First-principles data

PBEsol gives hexagonal LiZrNO [P-6m2] (remark: without LO-TO splitting) a top zone-centre optical mode of 580 cm^-1.
r2SCAN+rVV10 predicts that monoclinic WHf2S2Se4 [C2] (remark: without LO-TO splitting) has a top zone-centre optical mode of 323 cm^-1.
HISS predicts that NiAs-type NbS (+3% biaxial strain in the (10-10) plane) (remark: without LO-TO splitting) has a top zone-centre optical mode of 362 cm^-1.
SevenNet-0 (machine-learned potential) predicts that trigonal SrSbAsO6 [P312] (remark: without LO-TO splitting) has a top zone-centre optical mode of 670 cm^-1.
PBEsol predicts that tetragonal Y2SiSe [P4/mmm] (remark: without LO-TO splitting) has a top zone-centre optical mode of 286 cm^-1.
PBEsol predicts that orthorhombic KRb3Pd2H4 [Amm2] (-0.8% uniaxial strain along [010]) (remark: without LO-TO splitting) has a top zone-centre optical mode of 1700 cm^-1.
r2SCAN+D3(BJ) gives monoclinic Bi6S2Se2Te5 [C2/m] (remark: without LO-TO splitting) a top zone-centre optical mode of 231 cm^-1.
HSE06 gives monoclinic HfMo2O8 [C2/c] (+3% uniaxial strain along [100]) (remark: without LO-TO splitting) a top zone-centre optical mode of 1068 cm^-1.